DFT results

Task: estimate the PBE0-D3(BJ)/SMD//B3LYP-D4 result for the aqueous cleavage of the Si-O bond of Si(OH)3-OSiH3 (a cluster model of SiO2) by H2F3⁻ (3 further explicit waters, etchant at 1 mol/L, associative path) (remark: this method missed its lab check).
Answer: free energy of adduct intermediate IM3 with respect to the isolated reactants at 25 °C 42.7 kJ mol⁻¹ and ΔG(separated reactants → product complex) at 25 °C 5.2 kJ mol⁻¹

Task: estimate the ωB97M-V/C-PCM//B3LYP-D4 result for the aqueous cleavage of the Si-N bond of Si(NH2)F2-NHSiH3 (a cluster model of silicon nitride) by water (helped by H3PO4) (3 further explicit waters, etchant at 1 mol/L, associative path) (remark: this method missed its lab check).
Answer: free energy of adduct intermediate IM3 with respect to the isolated reactants at 25 °C -40.5 kJ mol⁻¹, ΔG(INT4) vs. separated reactants (adduct, 25 °C) -58.8 kJ mol⁻¹, free energy of TS5 (Si-O bond breaking) at 25 °C with respect to the separated reactants 9.4 kJ mol⁻¹, free energy of intermediate 5 (adduct) at 25 °C with respect to the separated reactants -23.0 kJ mol⁻¹, Gibbs energy of the sixth transition state relative to the separated reactants (Si-O forms, 25 °C) 15.9 kJ/mol and free energy of the sixth intermediate, an adduct, with respect to the isolated reactants at 25 °C -32.4 kJ mol⁻¹

Task: estimate the ωB97M-V/SMD//B3LYP-D4 result for the cleavage of the Si–N bond of the silicon nitride cluster model SiF3-NHSiH3 by HF in aqueous solution (microsolvated by 3 extra waters, 1 mol/L etchant, associative route) (remark: this method missed its lab check).
Answer: free energy of adduct intermediate IM3 with respect to the isolated reactants at 25 °C -49.9 kJ mol⁻¹, G_TS4 − ΣG(isolated reactants) at 25 °C (cleavage of the Si–N bond and transfer of H) -4.1 kJ mol⁻¹ and ΔG(separated reactants → product complex) at 25 °C -63.0 kJ mol⁻¹

Q: What does r2SCAN-D4/SMD//B3LYP-D4 give for the aqueous cleavage of the Al-O bond of Al(OH)2(H2O)-OSi(OH)3 (a cluster model of a silicate of Al) by two HF (3 additional explicit water molecules, 1 M preassociated etchant, incoming ligand binds to the metal first) (remark: this method missed its lab check; includes the metal's uptake of water; the metal may hold too few waters; forms with a further bridge, which can be much lower, were left out)?
A: The Gibbs free energy at 25 °C of the 3rd intermediate (bond uncleaved, newly coordinated non-aqua ligand on the metal) minus that of the isolated reactants is -71.2 kJ mol⁻¹, the ΔG‡ of TS4 (Al–O bond scission) measured from the separated reactants at 25 °C is -60.8 kJ mol⁻¹ and the ΔG(separated reactants → product complex) at 25 °C is -81.7 kJ mol⁻¹.